{"compound": "La_Al in an amorphous-Al2O3 stack between TiN(001) electrodes carrying 5.2×10¹⁴ additional O per cm²", "system": "N = 8.6×10¹³ cm⁻², a-Al2O3 site coordinated to 6 O, 6.3 Å from the electrode's outermost plane at interface 1", "method": "HSE06", "remark": "one site in one model", "defect charge state in electronic equilibrium with the electrode [e]": 0.00, "defect-induced gain in Bader electrons of the electrode": 0.08, "minimum bond length at the La atom (La–O bond) [Å]": 2.220, "net Bader charge of the La atom [e]": 2.14}
{"compound": "H on O's site in a stack of monoclinic HfO2(010) between TiN(001) electrodes with 7.5 more O per nm²", "system": "10.0 Å from the electrode's outer plane at interface 1, in the monoclinic HfO2, at a site bonded to 3 Hf, 9.4×10¹³ per cm²", "method": "HSE06", "remark": "one site in one model", "defect charge state in electronic equilibrium with the electrode [e]": 1, "defect-induced gain in Bader electrons of the electrode": 0.38, "minimum bond length at the H atom (H–Hf bond) [Å]": 2.120, "net Bader charge of the H atom [e]": -0.64}